Calculated properties

crystal & space group & method & computed band gap [eV] \\
\hline
Sr2Au2PSb & Amm2 & r2SCAN meta-GGA & 0.00 \\
tetragonal CuLaO & P4/nmm, No. 129 & HSE06 hybrid DFT & 0.00 \\